Simulation summary

1. cleavage of the W(NH₂)–Cl bond in gas-phase WCl(NH₂): PBE0-D3(BJ)//ωB97X-D3(BJ) (remark: not checked against measurements; a ground state's spin is unsure) ΔE_diss(0 K) 4.84 eV
2. the gas-phase dissociation GaCl2(OtBu) → GaCl2 + OtBu: PBE0-D3(BJ)//ωB97X-D3(BJ) (remark: not checked against measurements) ΔE_diss(0 K) 3.55 eV